{"formula": "a-InGaZnO₄ model prepared by cooling at 3 K/ps", "case": "O atom (bonded to 2 In and 1 Zn; to 2 In, 1 Ga and 1 Zn without the defect; 1.54 Å from the defect) at interstitial H (charge -1; as a hydroxyl; nearest metals Ga at 2.4 Å, Ga at 2.4 Å, Zn at 2.5 Å, In at 3.1 Å and In at 3.2 Å)", "xc": "r2SCAN", "remark": "not checked against measurements; a learned potential made the glass; metals trap two of the electrons, and in HSE06 such forms are almost never as stable as charge +1; includes a lasting rearrangement of the glass; without the cell's charged background, about 0.2 eV higher per unit of positive charge; with the core hole its sign may differ", "initial-state O 1s binding-energy shift (relative to its element's mean in the defect-free film) [eV]": -0.42, "initial-state O 1s binding-energy shift (relative to the same atom without the defect) [eV]": -0.46}
{"formula": "amorphous In-Ga oxide (In:Ga = 1:1)", "case": "O atom (bonded to 2 In and 2 Ga; 2.88 Å from the defect) at an O vacancy holding one H (charge -1; as H on metal; the missing O was bonded to 4 In; nearest metals In at 2.1 Å, In at 2.3 Å, In at 2.3 Å, In at 2.6 Å and Ga at 3.1 Å)", "xc": "r2SCAN", "remark": "not checked against measurements; a learned potential made the glass; it may ionize in a larger cell; metals trap two of the electrons, and in HSE06 such forms are almost never as stable as charge +1; without the cell's charged background, about 0.2 eV higher per unit of positive charge; with the core hole its sign may differ", "initial-state O 1s binding-energy shift (relative to its element's mean in the defect-free film) [eV]": 0.26, "initial-state O 1s binding-energy shift (relative to the same atom without the defect) [eV]": 0.34}
{"formula": "amorphous oxide of In and Zn in the atomic ratio 1:1", "case": "O atom (bonded to 3 In; to 3 In and 1 Zn without the defect; 2.12 Å from the defect) at an O vacancy (charge +2; the missing O was bonded to 4 In; nearest metals In at 1.8 Å, In at 2.3 Å, In at 2.7 Å, In at 2.7 Å and In at 3.4 Å)", "xc": "r2SCAN", "remark": "not checked against measurements; a learned potential made the glass; the structure isn't a minimum in HSE06; includes a lasting rearrangement of the glass; without the cell's charged background, about 0.2 eV higher per unit of positive charge; with the core hole its sign may differ", "initial-state O 1s binding-energy shift (relative to its element's mean in the defect-free film) [eV]": 0.17, "initial-state O 1s binding-energy shift (relative to the same atom without the defect) [eV]": -0.27}
{"formula": "amorphous phase of In-Ga-Zn-O with 4:2:3 cation stoichiometry", "case": "O atom (bonded to 3 In and 1 Zn; 3.63 Å from the defect) at an O vacancy holding one H (charge -1; as H on metal; the missing O was bonded to 1 In, 1 Ga and 2 Zn; nearest metals In at 1.4 Å, In at 2.1 Å, In at 2.1 Å, Zn at 3.0 Å and Ga at 3.4 Å)", "xc": "r2SCAN", "remark": "not checked against measurements; a learned potential made the glass; metals trap two of the electrons, and in HSE06 such forms are almost never as stable as charge +1; without the cell's charged background, about 0.2 eV higher per unit of positive charge; with the core hole its sign may differ", "initial-state O 1s binding-energy shift (relative to its element's mean in the defect-free film) [eV]": -0.14, "initial-state O 1s binding-energy shift (relative to the same atom without the defect) [eV]": -0.15}
{"formula": "amorphous phase of In-Ga-Zn-O with 2:1:1 cation stoichiometry", "case": "O atom (bonded to 1 Ga and 2 Zn; 3.28 Å from the defect) at interstitial H (charge -1; as a hydroxyl; nearest metals In at 2.4 Å, In at 2.6 Å, Zn at 2.6 Å, In at 2.6 Å and In at 3.3 Å)", "xc": "r2SCAN", "remark": "not checked against measurements; a learned potential made the glass; it may ionize in a larger cell; metals trap two of the electrons, and in HSE06 such forms are almost never as stable as charge +1; without the cell's charged background, about 0.2 eV higher per unit of positive charge; with the core hole its sign may differ", "initial-state O 1s binding-energy shift (relative to its element's mean in the defect-free film) [eV]": 0.09, "initial-state O 1s binding-energy shift (relative to the same atom without the defect) [eV]": -0.09}
{"formula": "amorphous In-Ga-Zn oxide (In:Ga:Zn = 1:3:2)", "case": "O atom (bonded to 1 Ga and 3 Zn; 3.17 Å from the defect) at interstitial H (charge -1; as a hydroxyl; nearest metals Ga at 2.3 Å, Zn at 2.5 Å, Ga at 2.8 Å, Zn at 2.8 Å and Ga at 2.9 Å)", "xc": "r2SCAN", "remark": "not checked against measurements; a learned potential made the glass; metals trap two of the electrons, and in HSE06 such forms are almost never as stable as charge +1; without the cell's charged background, about 0.2 eV higher per unit of positive charge; with the core hole its sign may differ", "initial-state O 1s binding-energy shift (relative to its element's mean in the defect-free film) [eV]": 0.14, "initial-state O 1s binding-energy shift (relative to the same atom without the defect) [eV]": 0.01}
{"formula": "amorphous In-Ga-Zn oxide (In:Ga:Zn = 1:1:2)", "case": "O atom (bonded to 1 Ga and 3 Zn; 3.93 Å from the defect) at interstitial H (charge -1; as H on metal; nearest metals Zn at 1.7 Å, In at 1.9 Å, Zn at 2.3 Å, Zn at 2.9 Å and Ga at 3.1 Å)", "xc": "r2SCAN", "remark": "not checked against measurements; a learned potential made the glass; usually not the lowest form at this charge; includes a lasting rearrangement of the glass; without the cell's charged background, about 0.2 eV higher per unit of positive charge; with the core hole its sign may differ", "initial-state O 1s binding-energy shift (relative to its element's mean in the defect-free film) [eV]": 0.35, "initial-state O 1s binding-energy shift (relative to the same atom without the defect) [eV]": 0.00}
{"formula": "amorphous phase of In-Ga-Zn-O with 3:1:2 cation stoichiometry", "case": "O atom (bonded to 2 In and 1 Ga; 3.05 Å from the defect) at interstitial H (charge -1; as a hydroxyl; nearest metals Ga at 2.4 Å, In at 2.6 Å, In at 2.7 Å, Zn at 3.3 Å and In at 3.6 Å)", "xc": "r2SCAN", "remark": "not checked against measurements; a learned potential made the glass; it may ionize in a larger cell; metals trap two of the electrons, and in HSE06 such forms are almost never as stable as charge +1; without the cell's charged background, about 0.2 eV higher per unit of positive charge; with the core hole its sign may differ", "initial-state O 1s binding-energy shift (relative to its element's mean in the defect-free film) [eV]": 0.07, "initial-state O 1s binding-energy shift (relative to the same atom without the defect) [eV]": 0.14}
{"formula": "amorphous oxide of Ga and Zn in the atomic ratio 1:2", "case": "O atom (bonded to 1 Ga and 3 Zn; 2.89 Å from the defect) at an O vacancy (charge 0; the missing O was bonded to 2 Ga and 1 Zn; nearest metals Ga at 1.5 Å, Ga at 1.6 Å, Zn at 2.0 Å, Zn at 2.7 Å and Zn at 3.6 Å)", "xc": "r2SCAN", "remark": "not checked against measurements; a learned potential made the glass; with the core hole its sign may differ", "initial-state O 1s binding-energy shift (relative to its element's mean in the defect-free film) [eV]": 0.46, "initial-state O 1s binding-energy shift (relative to the same atom without the defect) [eV]": -0.02}
{"formula": "amorphous oxide of In and Zn in the atomic ratio 1:3", "case": "O atom (bonded to 1 In and 3 Zn; 3.82 Å from the defect) at an O vacancy holding one H (charge -1; as H on metal; the missing O was bonded to 1 In and 3 Zn; nearest metals Zn at 2.0 Å, Zn at 2.1 Å, Zn at 2.4 Å, In at 2.5 Å and Zn at 3.1 Å)", "xc": "r2SCAN", "remark": "not checked against measurements; a learned potential made the glass; it may ionize in a larger cell; metals trap two of the electrons, and in HSE06 such forms are almost never as stable as charge +1; includes a lasting rearrangement of the glass; without the cell's charged background, about 0.2 eV higher per unit of positive charge; with the core hole its sign may differ", "initial-state O 1s binding-energy shift (relative to its element's mean in the defect-free film) [eV]": 0.19, "initial-state O 1s binding-energy shift (relative to the same atom without the defect) [eV]": 0.04}
{"formula": "amorphous phase of In-Ga-Zn-O with 2:3:1 cation stoichiometry", "case": "O atom (bonded to 2 Ga and 1 Zn; 2.98 Å from the defect) at interstitial H (charge -1; as H on metal; nearest metals Zn at 1.6 Å, Ga at 2.6 Å, Ga at 2.7 Å, Ga at 3.1 Å and Ga at 3.1 Å)", "xc": "r2SCAN", "remark": "not checked against measurements; a learned potential made the glass; usually not the lowest form at this charge; without the cell's charged background, about 0.2 eV higher per unit of positive charge; with the core hole its sign may differ", "initial-state O 1s binding-energy shift (relative to its element's mean in the defect-free film) [eV]": -0.61, "initial-state O 1s binding-energy shift (relative to the same atom without the defect) [eV]": -0.09}
{"formula": "amorphous In-Ga-Zn oxide (In:Ga:Zn = 2:1:3)", "case": "O atom (bonded to 1 Ga and 3 Zn; 2.73 Å from the defect) at interstitial H (charge -1; as H on metal; nearest metals Ga at 1.6 Å, Ga at 2.0 Å, Zn at 2.6 Å, Zn at 3.1 Å and In at 3.3 Å)", "xc": "r2SCAN", "remark": "not checked against measurements; a learned potential made the glass; usually not the lowest form at this charge; without the cell's charged background, about 0.2 eV higher per unit of positive charge; with the core hole its sign may differ", "initial-state O 1s binding-energy shift (relative to its element's mean in the defect-free film) [eV]": 0.26, "initial-state O 1s binding-energy shift (relative to the same atom without the defect) [eV]": -0.06}